Calculated properties

harmonic transition-state theory on optB88-vdW//rev-vdW-DF2 gives the reaction Ta(N(CH3)2)2(NH2)* → Ta(HN(CH3)2)(N(CH3)2)(NH)* on N-terminated ε-TaN(10-11) (remark: the same calculation in rev-vdW-DF2 missed its lab check on barriers) a log10(k1/s⁻¹), forward step, T = 200 °C of 1.6, a log10(k1/s⁻¹), forward step, T = 300 °C of 3.6, a log10(k1/s⁻¹), forward step, T = 400 °C of 4.9 and a log10 of the reverse rate constant in s⁻¹ at 300 °C of 2.8. harmonic transition-state theory on RPBE//rev-vdW-DF2 gives conversion of surface-bound cyclo[CH(O)CHCHCHCH] to cyclo[CCH(O)CHCHCH] by O adatoms, with OH* as co-product, on Rh(211) a 200 °C forward rate constant per site at unit coverages, log10(k/s⁻¹) of -6.5, a 300 °C forward rate constant per site at unit coverages, log10(k/s⁻¹) of -3.1, a 400 °C forward rate constant per site at unit coverages, log10(k/s⁻¹) of -0.7 and a base-10 logarithm of the per-site reverse rate constant in s⁻¹ at 300 °C and unit coverages of 1.0. harmonic transition-state theory on RPBE//rev-vdW-DF2 predicts that the reaction Al(C2H5)3* → Al(C2H5)2* + C2H5* on Al/Ni-terminated NiAl(110) precovered with 6.4 CO per nm² (0.94 nm² cell) (remark: the saddle has no imaginary mode on a rigid slab; may be too fast, as any rise to the separated fragments isn't counted; the reactant is unbound in this method, so this means little) has a log10(k1/s⁻¹), forward step, T = 200 °C of -2.9, a log10(k1/s⁻¹), forward step, T = 300 °C of -0.5 and a log10(k1/s⁻¹), forward step, T = 400 °C of 1.1. harmonic transition-state theory on rev-vdW-DF2 predicts that CHNH2* → NH2* + CH* on Ni/Si-terminated NiSi(111) (remark: this method missed its lab check on barriers) has a log10(k1/s⁻¹), forward step, T = 200 °C of 6.9, a log10(k1/s⁻¹), forward step, T = 300 °C of 8.1, a log10(k1/s⁻¹), forward step, T = 400 °C of 9.0 and a base-10 logarithm of the per-site reverse rate constant in s⁻¹ at 300 °C and unit coverages of 1.0. harmonic transition-state theory on r²SCAN+rVV10//rev-vdW-DF2 predicts that the reaction Al(CH3)2Cl* → Al(CH3)Cl* + CH3* on Al/Co-terminated CoAl(110) precovered with 1.9 (EtCp) per nm² (1.6 nm² cell) (remark: the same calculation in rev-vdW-DF2 missed its lab check on clean surfaces' barriers; the program warned about an electronic state; it may split as it lands; the slab's lower magnetic state isn't used; may be too fast, as any rise to the separated fragments isn't counted) has a log10(k1/s⁻¹), forward step, T = 200 °C of 8.9, a log10(k1/s⁻¹), forward step, T = 300 °C of 9.4 and a log10(k1/s⁻¹), forward step, T = 400 °C of 9.7. harmonic transition-state theory on optB88-vdW//rev-vdW-DF2 predicts that MoI* dissociation to Mo* and I* on the Si-terminated Mo3Si(110) surface (remark: the same calculation in rev-vdW-DF2 missed its lab check on barriers) has a log10(k1/s⁻¹), forward step, T = 200 °C of 2.7, a log10(k1/s⁻¹), forward step, T = 300 °C of 4.4, a log10(k1/s⁻¹), forward step, T = 400 °C of 5.6 and a base-10 logarithm of the per-site reverse rate constant in s⁻¹ at 300 °C and unit coverages of 10.9. harmonic transition-state theory on optB88-vdW//rev-vdW-DF2 gives the decomposition of surface-bound SiI(CH3)3 to surface-bound Si(CH3)3 and iodine adatom on Cu(111) (remark: the same calculation in rev-vdW-DF2 missed its lab check on barriers) a log10(k1/s⁻¹), forward step, T = 200 °C of 4.5, a log10(k1/s⁻¹), forward step, T = 300 °C of 5.9, a log10(k1/s⁻¹), forward step, T = 400 °C of 6.8, a base-10 logarithm of the per-site reverse rate constant in s⁻¹ at 300 °C and unit coverages of 0.8 and a log10 of the reaction probability per gas-surface collision at 300 °C of -3.8. harmonic transition-state theory on RPBE//rev-vdW-DF2 gives the elementary step CHC* → CH* + C* on Al3Sc(111) with mixed Al/Sc termination a log10(k1/s⁻¹), forward step, T = 200 °C of 0.5, a log10(k1/s⁻¹), forward step, T = 300 °C of 2.8 and a log10(k1/s⁻¹), forward step, T = 400 °C of 4.3. harmonic transition-state theory on optB88-vdW//rev-vdW-DF2 predicts that the reaction cyclo[CH(SiI3)CHCHCHCH]* → cyclo[CH(SiI2)CHCHCHCH]* + I* on Si-terminated tetragonal MoSi2(112) (remark: the same calculation in rev-vdW-DF2 missed its lab check on barriers; the barrier may be too low, as DFT didn't follow the whole path) has a log10(k1/s⁻¹), forward step, T = 200 °C of 8.8, a log10(k1/s⁻¹), forward step, T = 300 °C of 9.5, a log10(k1/s⁻¹), forward step, T = 400 °C of 10.1 and a log10 of the reaction probability per gas-surface collision at 300 °C of 0.0. harmonic transition-state theory on r²SCAN+rVV10//rev-vdW-DF2 predicts that the CH2C(O)CHCC* fragmentation step giving CCCHCO* + CH2* on an Ru(10-11) slab (remark: the same calculation in rev-vdW-DF2 missed its lab check on barriers) has a log10(k1/s⁻¹), forward step, T = 200 °C of 3.0, a log10(k1/s⁻¹), forward step, T = 300 °C of 4.8, a log10(k1/s⁻¹), forward step, T = 400 °C of 6.1 and a base-10 logarithm of the per-site reverse rate constant in s⁻¹ at 300 °C and unit coverages of 4.0. harmonic transition-state theory on rev-vdW-DF2 gives AlH(N(CH3)2)* → AlH* + N(CH3)2* on Al/Ir-terminated IrAl(110) (remark: this method missed its lab check on barriers; a bond is so stretched that an adsorbate may be little more than its pieces; the barrier may be far too high, as the path may not begin at the reactant's lowest pose) a log10(k1/s⁻¹), forward step, T = 200 °C of -0.8, a log10(k1/s⁻¹), forward step, T = 300 °C of 1.3 and a log10(k1/s⁻¹), forward step, T = 400 °C of 2.7. harmonic transition-state theory on rev-vdW-DF2 predicts that the reaction cyclo[CCCHCHCH]* → CCHCHCHC* on Mo(110) (remark: this method missed its lab check on barriers) has a log10(k1/s⁻¹), forward step, T = 200 °C of 5.1, a log10(k1/s⁻¹), forward step, T = 300 °C of 6.5, a log10(k1/s⁻¹), forward step, T = 400 °C of 7.5 and a log10 of the reverse rate constant in s⁻¹ at 300 °C of 2.2. harmonic transition-state theory on RPBE//rev-vdW-DF2 gives the CH2C(C)CCH_ads → CH2CC_ads + CHC_ads step on the Ru/Si-terminated surface of CsCl-type RuSi(110) a log10(k1/s⁻¹), forward step, T = 200 °C of 1.1, a log10(k1/s⁻¹), forward step, T = 300 °C of 3.4, a log10(k1/s⁻¹), forward step, T = 400 °C of 5.0 and a base-10 logarithm of the per-site reverse rate constant in s⁻¹ at 300 °C and unit coverages of 1.3. harmonic transition-state theory on RPBE//rev-vdW-DF2 gives the reaction Ir(CH2CHCHCH2)* + O* → Ir* + CH2CHCH(CH2)O* on Ir(111) (remark: the saddle is only one stage's, and another may be higher; a much lower path may exist; DFT didn't follow the whole path) a 200 °C forward rate constant per site at unit coverages, log10(k/s⁻¹) of -11.5, a 300 °C forward rate constant per site at unit coverages, log10(k/s⁻¹) of -7.3, a 400 °C forward rate constant per site at unit coverages, log10(k/s⁻¹) of -4.4 and a base-10 logarithm of the per-site reverse rate constant in s⁻¹ at 300 °C and unit coverages of 6.8. harmonic transition-state theory on rev-vdW-DF2 gives H atom transfer from adsorbed WO(OH)Cl2 to the Si-terminated (112) surface of tetragonal WSi2, leaving WO2Cl2* (remark: this method missed its lab check on barriers; the surface itself rearranges) a log10(k1/s⁻¹), forward step, T = 200 °C of 7.0, a log10(k1/s⁻¹), forward step, T = 300 °C of 8.1 and a log10(k1/s⁻¹), forward step, T = 400 °C of 8.9. harmonic transition-state theory on RPBE//rev-vdW-DF2 gives the decomposition CH3CH2CH2C* → CH3CH2CHC* + H* over Al-terminated γ-TiAl(110) a log10(k1/s⁻¹), forward step, T = 200 °C of 2.4, a log10(k1/s⁻¹), forward step, T = 300 °C of 4.2, a log10(k1/s⁻¹), forward step, T = 400 °C of 5.5 and a base-10 logarithm of the per-site reverse rate constant in s⁻¹ at 300 °C and unit coverages of 4.1.